| formula | case | functional | remark | trap energy above the o-Hf0.5Zr0.5O2 valence band maximum, 0/-2 transition [eV] |
|---|---|---|---|---|
| O interstitial near the o-Hf0.5Zr0.5O2(100)/a-SiO2 interface | 1.2 Å into the amorphous SiO2 from interface 1, bonded to 1 O + 1 Si at charge +2, bonded to 1 Hf + 1 Si at charge -2 | r²SCAN | one site in one model; not converged with the cell's size; the same calculation in HSE06 missed its lab check | 1.51 |